Relaxed structures from a DFT study of these cases:
- an O vacancy with 2 Al in place of 2 Hf beside it near the interface of amorphous HfO2 on amorphous SiO2
- an O vacancy near the interface of amorphous HfO2 on amorphous SiO2

They can include metastable forms and reference structures, such as a clean host or a free molecule. Learned potentials proposed many of the starting structures, and made any amorphous part.

A periodic cell (Al2Hf38O149Si35, charge +1, net moment 1 μB), relaxed in r2SCAN:
224
Lattice="11 0 0 0 11 0 0 0 24.3671" pbc="T T T"
O 5.224 10.176 0.005
O 6.955 3.622 0.112
Hf 8.046 7.314 0.145
Si 7.959 2.33 0.182
Hf 3.262 10.749 0.219
O 0.657 8.667 0.404
O 1.19 3.23 0.593
O 7.013 1.19 0.94
Hf 4.335 7.622 0.896
O 9.297 2.766 1.039
Hf 10.588 4.626 1.113
O 1.583 0.218 1.248
O 6.26 7.998 1.29
Hf 10.784 10.275 1.258
O 8.737 5.731 1.392
O 9.043 8.648 1.442
Hf 7.287 10.012 1.522
O 3.975 0.819 1.869
O 9.059 0.112 1.972
O 3.329 9.197 1.994
Hf 2.22 2.051 2.07
O 0.648 5.875 2.304
O 4.226 3.329 2.449
O 3.502 6.67 2.476
Hf 5.694 1.908 2.618
O 0.269 1.494 2.942
O 0.299 9.085 2.936
O 5.85 10.708 2.942
O 7.413 2.946 2.971
Hf 9.31 1.864 3.075
Hf 7.917 4.942 3.148
O 9.865 4.091 3.191
Hf 1.784 7.68 3.282
O 7.648 9.156 3.385
O 1.68 3.478 3.489
Hf 9.435 8.265 3.49
Hf 4.064 5.011 3.605
O 6.008 5.458 3.62
Hf 3.808 10.418 3.56
O 2.629 0.971 3.942
O 8.429 6.622 4.18
Hf 0.449 5.01 4.257
O 8.296 0.58 4.389
O 0.087 7.149 4.496
O 5.417 1.59 4.569
O 2.296 5.925 4.604
O 2.867 8.726 4.626
Hf 6.755 10.125 4.887
Hf 1.189 1.925 4.99
O 10.122 2.309 5.136
O 3.96 3.832 5.266
O 7.708 4.414 5.367
O 9.418 9.041 5.412
O 4.745 10.183 5.363
O 6.242 8.179 5.517
O 0.425 0.101 5.588
O 4.556 6.307 5.628
Hf 6.695 6.197 5.765
O 1.402 3.818 5.873
O 10.282 5.279 5.908
Hf 9.383 0.272 6.071
Hf 4.513 2.133 6.248
Hf 4.308 8.316 6.244
Hf 9.171 3.638 6.438
Hf 10.137 7.333 6.354
Hf 2.946 5.206 6.568
O 2.469 1.396 6.689
O 7.481 10.599 6.704
O 8.261 6.821 6.978
O 8.607 1.828 7.124
O 0.658 8.426 7.132
O 6.068 2.779 7.329
Hf 1.237 10.48 7.304
O 1.25 5.827 7.731
O 4.854 0.628 7.771
O 0.488 3.177 7.777
O 3.611 3.695 7.78
O 3.502 6.859 7.774
O 2.91 9.432 7.824
O 6.144 5.678 7.87
O 10.284 10.634 7.86
O 5.222 8.645 8.064
Hf 7.017 1.022 8.191
O 9.182 4.34 8.302
Hf 2.24 2.398 8.703
Hf 1.775 7.588 8.69
Hf 7.948 6.003 8.908
O 9.955 6.727 9.029
Hf 4.475 10.224 9.037
O 1.398 0.586 9.057
Hf 0.062 4.759 9.116
Hf 5.465 3.757 9.155
O 6.45 10.424 9.427
O 8.647 0.907 9.503
Hf 4.964 7.05 9.465
O 6.546 2.17 9.825
O 0.643 9.033 9.813
O 3.931 2.338 9.938
O 6.989 7.48 9.863
Hf 10.404 10.941 9.861
O 7.28 4.465 10.009
O 1.457 3.579 10.117
O 4.612 5.274 10.12
O 3.129 7.699 10.29
O 1.094 6.34 10.353
Hf 8.442 2.725 10.565
O 9.291 9.385 10.722
O 10.02 4.105 10.818
Hf 10.443 7.653 10.773
Hf 7.276 9.376 10.886
O 10.448 1.539 11.025
O 5.162 8.744 11
O 3.84 10.849 11.106
Al 3.999 1.644 11.549
O 8.903 6.71 11.682
Al 2.28 6.974 11.751
Hf 0.479 3.053 11.898
Si 4.212 9.558 12.045
O 7.198 10.91 12.072
O 2.458 2.091 12.297
O 7.87 2.428 12.375
O 0.643 7.408 12.508
O 5.322 1.722 12.633
O 2.894 8.813 12.728
O 7.181 8.261 12.835
Si 6.849 1.271 12.895
O 3.224 6.227 13.013
Si 8.338 7.107 13.119
O 0.691 4.439 13.314
O 5.115 9.842 13.359
O 0.312 1.831 13.549
Si 1.847 1.52 13.738
O 2.226 10.965 13.789
O 9.511 7.915 13.909
O 7.673 5.955 14.003
Si 6.105 8.736 14.033
Si 0.079 7.556 14.06
Si 2.326 9.442 14.199
Si 4.151 6.195 14.319
O 5.289 7.389 14.285
O 7.17 0.977 14.47
O 4.822 4.724 14.517
O 0.911 8.815 14.609
O 9.467 4.23 14.705
Si 0.042 4.662 14.764
O 2.599 2.259 14.932
O 0.234 6.276 14.996
Si 8.156 4.994 15.23
O 7.006 9.43 15.17
O 3.304 9.252 15.455
Si 7.517 10.94 15.639
O 6.985 3.999 15.715
O 3.447 6.503 15.77
Si 5.373 3.984 15.867
O 9.069 0.009 16.14
O 4.854 2.471 16.113
O 0.605 3.956 16.094
Si 3.331 1.997 16.341
O 8.583 5.96 16.455
O 3.185 0.465 16.774
O 0.235 1.391 16.854
O 6.678 0.269 16.979
Si 3.341 9.894 16.951
O 4.777 4.761 17.169
Si 4.214 6.281 17.194
Si 0.863 2.862 17.251
Si 9.891 0.639 17.4
O 5.579 7.139 17.396
O 2.468 2.798 17.451
O 4.755 9.623 17.623
Si 8.848 5.815 18.036
O 2.301 9.182 17.958
Si 6.114 10.295 18.118
O 9.049 1.762 18.232
O 10.229 6.535 18.441
O 3.207 6.697 18.384
O 8.772 4.282 18.491
O 7.056 9.021 18.461
O 10.216 10.508 18.524
O 0.18 3.272 18.663
Si 6.479 7.517 18.689
O 7.71 6.54 18.873
Si 9.621 3.048 19.047
Si 2.552 8.019 19.077
O 5.875 0.145 19.458
O 1.159 7.639 19.708
Si 10.631 7.223 19.845
O 5.704 7.313 20.083
Si 9.796 10.178 20.063
O 9.805 8.572 20.22
O 3.47 8.524 20.337
O 8.325 10.735 20.438
Si 6.891 0.431 20.67
O 9.476 2.882 20.656
O 7.027 2.025 20.817
O 10.444 6.14 21.047
O 10.832 10.907 21.096
Si 4.557 7.626 21.152
Si 8.184 2.811 21.623
O 3.817 6.287 21.689
O 7.664 4.283 22.026
O 6.213 10.867 22.023
O 5.297 8.417 22.387
O 1.032 7.478 22.525
Si 0.371 0.325 22.559
O 0.947 1.862 22.578
Si 10.662 6.544 22.605
O 5.1 4.237 22.722
O 2.519 4.113 22.799
Si 3.78 5.168 22.878
O 1.679 10.275 22.875
O 8.436 2.001 23.025
O 9.404 7.384 23.129
Si 6.079 9.669 23.065
Si 6.593 4.598 23.207
Si 1.923 2.782 23.509
Si 1.541 8.672 23.453
O 10.818 5.31 23.657
O 6.715 6.121 23.654
O 10.395 0.021 23.785
O 7.48 9.303 23.805
O 3.108 8.65 23.896
O 3.06 1.764 24.092
O 3.846 5.974 24.274

A periodic cell (Al2Hf38O149Si35, charge -1, net moment 1 μB), relaxed in r2SCAN:
224
Lattice="11 0 0 0 11 0 0 0 24.3671" pbc="T T T"
O 6.975 3.619 0.078
Hf 8.03 7.312 0.149
Si 7.967 2.324 0.187
Hf 3.247 10.739 0.258
O 0.7 8.646 0.401
O 1.179 3.247 0.545
O 7.027 1.19 0.944
Hf 4.309 7.61 0.907
O 9.297 2.762 1.031
O 1.532 0.248 1.248
Hf 10.582 4.629 1.152
O 6.24 7.991 1.232
Hf 10.777 10.246 1.223
O 8.702 5.758 1.401
O 9.036 8.661 1.415
Hf 7.29 10.042 1.521
O 3.961 0.838 1.86
O 3.365 9.25 1.917
O 9.094 0.123 1.978
Hf 2.248 2.12 2.069
O 0.621 5.927 2.263
O 4.281 3.32 2.405
O 3.456 6.675 2.462
Hf 5.701 1.901 2.652
O 0.276 1.709 2.947
O 0.259 9.098 2.921
O 5.828 10.718 2.921
O 7.415 2.957 2.965
Hf 9.284 1.892 3.097
O 9.836 4.115 3.186
Hf 7.895 4.963 3.181
O 1.871 3.676 3.332
Hf 1.698 7.623 3.265
O 7.6 9.146 3.341
Hf 9.399 8.29 3.478
Hf 3.981 4.973 3.601
O 5.967 5.429 3.582
Hf 3.742 10.458 3.553
O 2.59 1.039 3.939
O 8.384 6.65 4.216
Hf 0.477 4.974 4.284
O 8.224 0.571 4.361
O 10.992 7.163 4.48
O 2.821 8.769 4.522
O 5.391 1.599 4.587
O 2.27 6.017 4.631
Hf 1.097 2.091 4.936
Hf 6.715 10.117 4.874
O 9.958 2.257 5.179
O 3.982 3.843 5.278
O 4.713 10.201 5.312
O 7.678 4.433 5.389
O 9.328 9.088 5.384
O 0.329 0.182 5.537
O 6.201 8.182 5.461
O 4.529 6.3 5.575
Hf 6.608 6.214 5.738
O 1.428 3.879 5.852
O 10.254 5.298 6.009
Hf 9.29 0.343 6.085
Hf 4.211 8.316 6.165
Hf 4.428 2.108 6.262
Hf 10.037 7.354 6.296
Hf 9.128 3.652 6.477
Hf 2.854 5.175 6.539
O 2.373 1.437 6.684
O 7.38 10.631 6.716
O 8.196 6.849 7.01
O 8.463 1.856 7.177
O 0.56 8.358 7.175
Hf 1.173 10.509 7.188
O 5.95 2.787 7.39
O 2.893 9.526 7.44
O 3.358 6.919 7.637
O 4.761 0.632 7.783
O 3.509 3.646 7.794
O 6.032 5.748 7.847
O 10.214 10.653 7.841
O 1.252 5.694 7.936
O 0.249 3.02 8.041
O 5.2 8.66 7.96
Hf 6.883 1.002 8.234
O 8.999 4.314 8.387
Hf 2.072 2.364 8.646
Hf 1.698 7.569 8.721
Hf 7.834 6.015 8.875
O 1.436 0.47 9
Hf 4.263 10.116 8.966
Hf 10.961 4.668 9.14
Hf 5.208 3.748 9.17
O 9.872 6.617 9.214
Hf 4.886 7.119 9.392
O 6.283 10.394 9.494
O 8.633 1.048 9.638
O 6.34 2.17 9.85
O 3.237 8.331 9.768
O 0.512 8.998 9.831
O 6.912 7.49 9.873
Hf 10.336 10.85 9.855
O 3.757 2.365 10.02
O 7.024 4.54 10.047
O 4.339 5.368 10.007
O 1.43 3.591 10.217
Hf 8.14 2.863 10.532
O 1.123 6.34 10.533
O 9.153 9.339 10.712
O 9.924 3.88 10.87
Hf 10.391 7.653 10.857
Hf 7.121 9.343 10.932
O 3.858 10.792 11.126
O 10.83 1.105 11.285
O 5.098 8.541 11.271
Al 3.905 1.557 11.574
Hf 0.416 2.885 11.775
O 8.891 6.724 11.861
Si 4.118 9.521 12.139
O 7.127 10.904 12.114
Al 1.647 6.082 12.261
O 2.364 1.897 12.445
O 7.764 2.443 12.378
O 5.231 1.727 12.666
O 0.469 7.386 12.681
Si 6.761 1.27 12.902
O 2.732 9.1 12.899
O 0.829 4.645 12.986
O 7.179 8.29 12.964
O 3.112 6.264 13.179
Si 8.298 7.123 13.278
O 5.065 9.883 13.435
Si 1.699 1.546 13.909
O 0.376 2.495 13.893
O 1.312 10.989 14.007
O 7.608 5.931 14.099
Si 6.06 8.795 14.092
O 9.423 7.848 14.212
Si 10.985 7.434 14.258
Si 2.03 9.578 14.303
Si 4.113 6.256 14.427
O 5.233 7.449 14.369
O 7.129 1.018 14.486
O 9.463 4.133 14.454
Si 0.096 4.363 14.529
O 4.805 4.781 14.607
O 0.22 6.01 14.915
O 0.9 8.589 14.886
O 2.723 1.921 15.056
Si 8.225 4.883 15.176
O 6.97 9.482 15.238
O 3.112 9.703 15.492
Si 7.511 10.99 15.648
O 7.021 3.939 15.709
Si 5.415 4.008 15.914
O 3.44 6.563 15.892
O 0.582 3.882 16.013
O 9.086 0.068 16.104
O 4.886 2.508 16.201
O 8.775 5.727 16.442
Si 3.394 1.997 16.514
O 0.293 1.374 16.891
O 6.734 0.333 17.025
Si 3.341 10.012 17.056
Si 0.866 2.888 17.234
O 4.851 4.789 17.231
O 3.298 0.595 17.28
Si 4.252 6.294 17.276
Si 9.914 0.644 17.388
O 2.471 2.945 17.44
O 5.609 7.16 17.432
O 4.822 9.602 17.483
Si 8.931 5.752 18.037
O 2.37 9.176 18.034
Si 6.125 10.305 18.091
O 9.084 1.775 18.217
O 10.314 6.468 18.453
O 3.26 6.669 18.488
O 7.082 9.05 18.458
O 10.212 10.489 18.49
O 0.175 3.315 18.636
O 8.747 4.28 18.646
Si 6.541 7.539 18.693
O 7.8 6.593 18.763
Si 9.641 3.033 19.084
Si 2.602 8.007 19.144
O 5.847 0.118 19.448
O 1.194 7.638 19.751
Si 10.667 7.196 19.855
Si 9.803 10.156 20.035
O 5.798 7.302 20.101
O 9.818 8.547 20.169
O 3.546 8.519 20.373
O 8.327 10.707 20.395
Si 6.894 0.406 20.641
O 9.53 2.798 20.684
O 7.064 1.999 20.771
O 10.441 6.132 21.06
O 10.845 10.885 21.056
Si 4.635 7.604 21.173
Si 8.208 2.763 21.622
O 3.876 6.263 21.672
O 7.687 4.242 21.985
O 6.227 10.856 21.992
O 5.357 8.404 22.396
Si 0.379 0.297 22.534
O 0.951 1.837 22.549
O 1.027 7.459 22.52
Si 10.643 6.543 22.628
O 5.125 4.211 22.692
O 2.538 4.091 22.758
O 1.679 10.249 22.846
Si 3.804 5.139 22.866
O 8.425 1.961 23.024
O 9.396 7.415 23.119
Si 6.091 9.689 23.072
Si 6.62 4.582 23.172
Si 1.564 8.652 23.437
Si 1.919 2.77 23.492
O 6.753 6.111 23.578
O 10.778 5.308 23.664
O 10.379 10.975 23.731
O 7.49 9.338 23.809
O 3.133 8.624 23.852
O 3.054 1.759 24.076
O 3.863 5.949 24.254
O 5.214 10.234 24.328

A periodic cell (Al2Hf38O149Si35, charge -1, net moment 1 μB), relaxed in r2SCAN:
224
Lattice="11 0 0 0 11 0 0 0 24.3671" pbc="T T T"
O 7.014 3.645 0.123
Si 8.03 2.365 0.21
Hf 8.025 7.328 0.168
Hf 3.22 10.777 0.289
O 0.74 8.648 0.397
O 1.17 3.262 0.548
O 7.09 1.205 0.937
Hf 4.328 7.65 0.914
O 9.35 2.801 1.075
Hf 10.617 4.681 1.131
Hf 10.788 10.257 1.156
O 1.5 0.32 1.265
O 6.255 8.03 1.26
O 9.063 8.723 1.37
O 8.73 5.806 1.454
Hf 7.313 10.069 1.504
O 3.966 0.869 1.885
O 9.18 0.178 1.997
O 3.313 9.276 1.954
Hf 2.289 2.22 2.107
O 0.641 5.997 2.223
O 4.394 3.34 2.394
O 3.517 6.746 2.504
Hf 5.768 1.913 2.65
O 0.281 9.165 2.902
O 5.851 10.718 2.899
O 7.497 2.957 3.004
O 0.408 1.857 3.101
Hf 9.356 1.912 3.137
O 2.058 3.956 3.118
O 9.925 4.147 3.209
Hf 1.755 7.739 3.249
Hf 7.943 4.966 3.253
O 7.633 9.154 3.305
Hf 9.438 8.315 3.416
Hf 3.958 4.979 3.574
O 6.03 5.429 3.65
Hf 3.776 10.505 3.564
O 2.635 1.103 3.981
Hf 0.523 5.054 4.223
O 8.461 6.68 4.278
O 8.258 0.583 4.356
O 0.031 7.169 4.385
O 5.398 1.588 4.559
O 2.786 8.844 4.572
O 2.272 6.083 4.651
Hf 6.741 10.091 4.866
Hf 1.149 1.867 5.14
O 10.052 2.233 5.208
O 3.972 3.877 5.271
O 9.348 9.105 5.308
O 4.746 10.161 5.281
O 7.805 4.442 5.413
O 6.219 8.14 5.433
O 1.39 3.816 5.621
O 4.542 6.288 5.624
Hf 6.618 6.172 5.737
O 0.368 0.087 5.798
O 10.324 5.302 5.935
Hf 9.261 0.312 6.111
Hf 9.947 7.293 6.188
Hf 4.241 8.309 6.168
Hf 4.502 2.159 6.263
Hf 9.261 3.631 6.57
Hf 2.862 5.153 6.551
O 2.51 1.532 6.703
O 7.37 10.656 6.687
O 8.182 6.832 7.028
O 0.521 8.119 7.098
O 8.493 1.857 7.17
O 6.019 2.923 7.314
Hf 0.867 10.126 7.467
O 4.955 0.623 7.575
O 3.399 6.92 7.657
O 2.739 9.453 7.841
O 0.197 3.073 7.9
O 3.535 3.687 7.881
O 1.307 5.57 7.888
O 6.063 5.724 7.901
O 5.169 8.793 7.86
O 9.88 10.394 7.878
Hf 6.881 1.087 8.227
O 8.977 4.323 8.424
Hf 2.003 2.256 8.633
Hf 1.707 7.411 8.72
O 0.995 0.524 8.926
Hf 5.38 4.064 9.003
Hf 7.974 6.12 8.958
Hf 4.24 10.377 8.986
Hf 10.985 4.605 9.224
O 9.972 6.562 9.206
Hf 4.956 7.372 9.339
O 0.531 8.95 9.627
O 6.25 10.538 9.576
O 8.532 1.171 9.664
O 6.986 7.67 9.711
O 3.551 1.459 9.756
O 6.261 2.401 9.758
Hf 10.144 10.927 9.9
O 7.061 4.731 10.142
O 4.201 5.388 10.115
O 1.451 3.439 10.204
O 3.087 7.68 10.24
O 1.161 6.157 10.432
Hf 8.084 2.972 10.621
O 9.18 9.308 10.758
O 9.937 3.81 10.885
Hf 10.518 7.659 10.895
Hf 7.142 9.376 10.962
Al 2.889 6.122 11.162
O 3.735 10.444 11.209
O 10.668 1.087 11.313
O 5.223 8.346 11.327
Al 3.801 1.228 11.499
O 8.916 6.707 11.74
Hf 0.433 2.804 11.95
O 7.247 10.921 12.14
Si 4.168 9.233 12.198
O 2.385 1.845 12.352
O 7.609 2.504 12.425
O 5.161 1.538 12.509
O 0.465 7.57 12.604
O 3.411 6.011 12.827
Si 6.695 1.235 12.898
O 7.263 8.274 12.938
O 2.931 8.634 13.06
O 0.703 4.337 13.234
Si 8.365 7.075 13.195
O 5.139 9.774 13.416
O 0.32 1.828 13.778
Si 1.833 1.397 13.86
O 7.656 5.856 13.974
O 2.108 10.838 14.031
Si 6.13 8.688 14.086
Si 4.212 6.1 14.208
Si 0.044 7.518 14.155
O 9.441 7.8 14.165
O 5.341 7.304 14.282
Si 2.307 9.309 14.409
O 6.98 0.98 14.497
O 4.885 4.643 14.516
O 9.471 4.135 14.641
Si 0.057 4.566 14.677
O 2.711 2.185 14.946
O 0.909 8.67 14.882
O 0.26 6.153 14.964
Si 8.182 4.914 15.19
O 6.971 9.413 15.258
O 3.42 6.438 15.62
O 3.318 9.219 15.674
Si 7.402 10.959 15.658
O 7.021 3.947 15.766
Si 5.409 3.985 15.908
O 0.604 3.875 16.029
O 8.956 0.101 16.149
O 4.878 2.499 16.252
Si 3.356 2.004 16.401
O 8.643 5.873 16.411
O 3.211 0.498 16.912
O 0.21 1.367 16.895
O 6.547 0.275 16.995
Si 4.181 6.352 17.063
Si 3.295 9.931 17.119
Si 0.844 2.852 17.231
O 4.808 4.856 17.151
O 5.518 7.265 17.267
Si 9.833 0.658 17.401
O 2.445 2.82 17.464
O 4.656 9.653 17.905
Si 8.799 5.799 18.003
O 2.188 9.272 18.098
O 3.173 6.789 18.248
Si 6.072 10.332 18.193
O 9.036 1.779 18.282
O 10.149 6.546 18.449
O 7.032 9.054 18.47
O 10.135 10.485 18.487
O 0.157 3.321 18.625
O 8.722 4.296 18.558
Si 6.404 7.557 18.595
O 7.602 6.535 18.735
Si 9.62 3.078 19.065
Si 2.503 8.014 19.086
O 5.935 0.221 19.515
O 1.149 7.492 19.7
Si 10.598 7.197 19.849
O 5.626 7.312 19.984
Si 9.812 10.184 20.05
O 9.839 8.581 20.227
O 3.397 8.481 20.376
O 8.365 10.742 20.505
Si 6.95 0.479 20.724
O 9.545 2.925 20.682
O 7.109 2.071 20.847
O 10.907 10.924 21.014
O 10.373 6.141 21.064
Si 4.556 7.629 21.133
Si 8.259 2.86 21.655
O 3.874 6.279 21.713
O 7.703 4.321 22.042
O 6.244 10.948 22.067
O 5.34 8.471 22.299
Si 0.407 0.319 22.502
O 0.978 1.855 22.549
O 1.007 7.494 22.492
Si 10.625 6.574 22.612
O 2.545 4.117 22.79
O 5.129 4.224 22.753
Si 3.811 5.163 22.905
O 1.701 10.272 22.855
O 8.522 2.054 23.051
O 9.384 7.432 23.139
Si 6.064 9.713 23.061
Si 6.622 4.609 23.224
Si 1.586 8.661 23.418
Si 1.927 2.789 23.505
O 6.716 6.14 23.643
O 10.782 5.339 23.651
O 10.38 10.976 23.674
O 7.459 9.336 23.803
O 3.147 8.635 23.854
O 3.067 1.789 24.102
O 3.865 5.975 24.297
O 5.181 10.217 24.341

A periodic cell (Al2Hf38O149Si35, charge -2), relaxed in r2SCAN:
224
Lattice="11 0 0 0 11 0 0 0 24.3671" pbc="T T T"
O 6.955 3.711 0.059
Si 7.89 2.375 0.179
Hf 8.045 7.318 0.174
Hf 3.28 10.827 0.151
O 0.621 8.726 0.431
O 1.233 3.158 0.533
Hf 4.3 7.696 0.846
O 6.878 1.284 0.895
O 1.545 0.205 1.031
O 9.233 2.786 1.022
Hf 10.558 4.592 1.142
O 6.24 7.985 1.225
Hf 10.679 10.384 1.286
O 8.742 5.773 1.434
O 9.004 8.693 1.416
Hf 7.172 10.043 1.506
O 8.861 0.142 1.927
O 3.819 0.968 1.855
O 3.364 9.295 1.891
Hf 1.917 1.919 2.139
O 0.663 5.816 2.256
O 3.488 6.74 2.402
O 4.34 3.539 2.491
O 0.029 1.202 2.628
Hf 5.598 1.998 2.603
O 0.228 9.149 2.914
O 5.747 10.751 2.878
O 7.361 2.991 2.975
Hf 9.186 1.848 3.12
O 9.833 4.084 3.196
Hf 1.694 7.664 3.192
Hf 7.937 4.966 3.269
O 7.555 9.176 3.344
O 1.365 3.296 3.451
Hf 9.37 8.334 3.45
Hf 3.704 10.456 3.54
Hf 4.138 5.181 3.64
O 6.073 5.636 3.643
O 2.368 0.892 3.967
Hf 0.446 4.986 4.308
O 8.469 6.697 4.265
O 8.232 0.57 4.417
O 0.034 7.157 4.405
O 2.821 8.73 4.447
O 5.333 1.605 4.532
O 2.269 5.97 4.504
Hf 6.657 10.157 4.872
O 10.084 2.257 5.078
Hf 1.177 1.987 5.245
O 3.987 3.89 5.229
O 9.384 9.126 5.348
O 4.662 10.202 5.29
O 7.739 4.483 5.377
O 6.204 8.206 5.45
O 4.53 6.31 5.582
O 1.42 3.946 5.787
Hf 6.652 6.266 5.784
O 0.398 0.192 5.997
O 10.252 5.317 5.974
Hf 9.309 0.2 6.167
Hf 10.023 7.343 6.243
Hf 4.181 8.343 6.184
Hf 4.566 2.237 6.268
Hf 9.184 3.55 6.545
Hf 2.899 5.136 6.562
O 2.564 1.64 6.677
O 7.301 10.633 6.711
O 8.217 6.915 7.042
O 8.479 1.778 7.133
O 0.54 8.16 7.234
O 6.081 2.903 7.389
O 2.819 9.475 7.359
O 10.956 3.091 7.633
O 3.375 6.891 7.64
Hf 1.012 10.291 7.688
O 4.814 0.75 7.751
O 3.615 3.7 7.814
O 6.072 5.782 7.878
O 5.167 8.709 7.907
O 1.331 5.559 7.972
O 9.867 10.361 7.961
Hf 6.867 1.046 8.249
O 8.865 4.319 8.384
Hf 2.377 2.026 8.716
Hf 1.743 7.427 8.761
Hf 7.884 6.083 8.917
Hf 4.118 10.233 8.931
O 0.715 0.856 8.994
Hf 10.944 4.485 8.976
Hf 5.25 3.895 9.169
O 9.938 6.564 9.23
Hf 4.918 7.238 9.383
O 6.234 10.477 9.524
O 8.558 1.199 9.675
O 3.245 8.39 9.748
O 0.545 9.059 9.696
O 6.337 2.292 9.845
O 6.938 7.589 9.856
Hf 10.118 10.993 9.943
O 1.326 3.338 10.027
O 4.346 5.484 10.009
O 3.841 2.45 10.113
O 7.018 4.691 10.161
Hf 8.072 2.999 10.612
O 1.22 6.397 10.558
O 9.93 3.881 10.812
Hf 10.43 7.695 10.806
O 9.129 9.323 10.775
Hf 7.082 9.406 10.931
O 3.881 10.822 11.177
O 5.103 8.542 11.311
O 10.633 1.1 11.525
Al 3.936 1.575 11.629
Hf 0.394 2.862 11.719
O 8.944 6.736 11.831
O 7.148 10.964 12.144
Si 4.128 9.537 12.16
Al 1.655 6.104 12.271
O 2.348 1.898 12.435
O 7.71 2.534 12.454
O 0.474 7.418 12.665
O 5.221 1.738 12.76
O 0.829 4.635 12.925
O 2.731 9.124 12.908
Si 6.765 1.308 12.955
O 7.199 8.297 12.96
O 3.114 6.284 13.201
Si 8.323 7.126 13.237
O 5.081 9.88 13.462
Si 1.69 1.564 13.905
O 0.394 2.547 13.918
O 1.286 0.011 14.017
O 7.622 5.927 14.05
Si 6.087 8.791 14.096
Si 10.996 7.427 14.24
O 9.431 7.824 14.213
Si 2.009 9.598 14.298
O 9.47 4.143 14.446
Si 4.121 6.273 14.438
O 5.26 7.448 14.396
O 7.147 1.035 14.532
Si 0.115 4.327 14.498
O 4.803 4.793 14.618
O 0.267 5.991 14.866
O 0.894 8.592 14.885
O 2.735 1.923 15.045
Si 8.237 4.907 15.155
O 6.997 9.48 15.246
O 3.093 9.734 15.483
O 7.028 3.981 15.721
Si 7.534 10.984 15.666
Si 5.421 4.026 15.922
O 3.435 6.577 15.898
O 0.554 3.895 16.029
O 9.111 0.062 16.11
O 4.894 2.523 16.206
O 8.788 5.774 16.413
Si 3.398 2.011 16.505
O 0.305 1.373 16.911
Si 3.338 10.032 17.041
O 6.769 0.323 17.053
Si 0.863 2.898 17.239
O 4.84 4.798 17.239
O 3.303 0.614 17.283
Si 4.224 6.297 17.289
Si 9.92 0.646 17.398
O 2.471 2.963 17.426
O 4.825 9.616 17.436
O 5.57 7.171 17.47
Si 8.938 5.779 18.01
O 2.369 9.19 18.015
Si 6.112 10.302 18.094
O 9.086 1.784 18.213
O 10.305 6.507 18.462
O 3.208 6.666 18.485
O 7.055 9.044 18.485
O 10.186 10.488 18.505
O 8.768 4.295 18.592
O 0.182 3.31 18.654
O 7.784 6.585 18.744
Si 6.525 7.531 18.715
Si 9.636 3.047 19.076
Si 2.584 8.027 19.133
O 5.788 0.116 19.443
O 1.175 7.701 19.764
Si 10.655 7.226 19.873
Si 9.746 10.171 20.046
O 5.805 7.285 20.133
O 9.783 8.561 20.194
O 3.563 8.543 20.329
O 8.255 10.702 20.373
Si 6.833 0.414 20.637
O 9.473 2.829 20.671
O 7.01 2.006 20.755
O 10.463 6.147 21.069
O 10.738 10.943 21.07
Si 4.609 7.61 21.163
Si 8.145 2.792 21.605
O 3.816 6.281 21.625
O 7.624 4.277 21.938
O 6.17 10.858 21.991
O 5.304 8.408 22.403
Si 0.299 0.335 22.548
O 0.875 1.874 22.534
Si 10.654 6.536 22.649
O 1.022 7.462 22.583
O 5.087 4.272 22.683
O 2.499 4.122 22.75
Si 3.753 5.182 22.848
O 1.575 10.261 22.785
O 8.35 2.004 23.013
Si 6.587 4.648 23.145
O 9.396 7.391 23.132
Si 6.092 9.671 23.06
Si 1.943 2.742 23.434
O 6.745 6.175 23.54
Si 1.487 8.716 23.475
O 3.14 1.687 23.74
O 10.773 5.277 23.664
O 10.306 0.044 23.759
O 3.079 8.723 23.828
O 7.494 9.319 23.765
O 3.815 6.035 24.204
O 5.247 10.182 24.365
